[GGA-PBEsol] α-cristobalite SiO2(101) with 4.9 single silanols per nm², band of the O-H stretch of OH bonded to Si (one mode per cell) at the reacting site before the step B-O-H* + HfCl4 → B-O-HfCl3* + HCl (earlier: BCl3 binds at O-H and loses Cl as HCl, then H2O replaces the grafted group's Cl with OH, releasing HCl (twice)), 1.6 nm² cell (remark: not checked against measurements): IR intensity per cell with the field normal to the surface = 16 km/mol
[GGA-PBEsol] H-terminated Si(110) (apart from the reaction site), band of the symmetric C-H stretch of CH3 bonded to Si (mixed with the symmetric C-H stretch of CH3 bonded to Ga; one mode per cell) at the reacting site after the step Ga(CH3)3(g) → Ga(CH3)2* + CH3* (at two bonded surface atoms (bare Si and bare Si)), 1.3 nm² cell (remark: not checked against measurements; the product may have lower forms; rough, from few k-points): integrated IR absorption intensity per cell, summed over both in-plane polarisations = 4.7 km/mol
[r2SCAN+rVV10] hydroxylated m-HfO2(-111) surface (OH coverage: 2.3 nm⁻² terminal, 2.3 nm⁻² bridging), band of the rock of CH2 bonded to C and Si (mixed with the rock of CH2 bonded to two C; the lower in wavenumber of 2 such; one mode per cell) at the reacting site after the step O-H* + Si(nPr)Cl3 → O-Si(nPr)Cl2* + HCl, 1.3 nm² cell (remark: not checked against measurements; the product may have lower forms): IR intensity per cell with the field normal to the surface = 18 km/mol
[GGA-PBEsol] bare Ru(0001), band of the skeletal bend at C bonded to two C and N (mixed with the skeletal bend at CH bonded to two C and Ru; the 3rd highest in wavenumber of 3 such; one mode per cell) at the reacting site after the step aniline → NHPh* + H* (aniline dissociates at a bond to H), 1.0 nm² cell (remark: not checked against measurements; the product may have lower forms): IR intensity per cell with the field normal to the surface = 0.4 km/mol
[rev-vdW-DF2] β-Si3N4(0001) (NH2: 6.0 nm⁻², NH: 6.0 nm⁻²), band of the skeletal bend at CH bonded to two C (the 3rd highest in wavenumber of 3 such; one mode per cell) at the reacting site after the step N-H* + SiPh(OMe)3 → N-SiPh(OMe)2* + MeOH, 1.5 nm² cell (remark: not checked against measurements; the product may have lower forms; less sure, as it couples to atoms that were held): IR intensity per cell with the field normal to the surface = 3.5 km/mol